When a neutral interstitial Cu atom (Cu_i) in Ga3PAsSb (space group P1) (24-atom simulation cell, with respect to the elemental phases) is calculated with r²SCAN+D4 (remark: doubtful: it includes the strain energy of another functional's geometry), the formation enthalpy is 1.85 eV.

We ran DFT-r2SCAN on a neutral vacancy on the Sc sublattice (V_Sc) (site 3 of 3) in Sc4TeSe3 (space group Pmmm) (32-atom simulation cell, with respect to the elemental phases) and found that its formation enthalpy is 0.15 eV.

When a neutral Mg-on-Cd antisite in MgCdTe2 (space group C2/m) (48-atom cell, from the pure elements) is calculated with DFT-HSE06 (remark: doubtful: it includes the strain energy of another functional's geometry), the formation enthalpy is -1.18 eV.

We ran DFT-PBEsol on a neutral Pd antisite on the Sn site (Pd_Sn) (5-fold site) in Ba2ScPd4Sn3 (space group P-4m2) (30-atom simulation cell, with respect to the elemental phases) and found that its formation enthalpy is 1.47 eV.

We ran PET-MAD-S 1.6 (machine-learned potential) on a neutral vacancy on the Ca sublattice (V_Ca) (16-fold site) in Ca3Ni6Cu2Al (space group C2/m) (36-atom simulation cell, with respect to the elemental phases) and found that its formation enthalpy is 2.32 eV.

When a neutral vacancy on the Mo sublattice (V_Mo) (next to 4 S and 2 Se) in WMo3S3Se5 (space group Cm) (24-atom simulation cell, with respect to the elemental phases) is calculated with rVV10, the formation enthalpy is 4.95 eV.

We ran r²SCAN+D3(BJ) on a neutral vacancy on the Pd sublattice (V_Pd) in IrPdSi (space group F-43m) (48-atom simulation cell, with respect to the elemental phases) and found that its formation enthalpy is 2.24 eV.

We ran DFT-PBEsol on a neutral Y-on-Al antisite (9-fold site) in Y3PdAl5 (space group P31m) (27-atom cell, from the pure elements) and found that its formation enthalpy is 2.95 eV.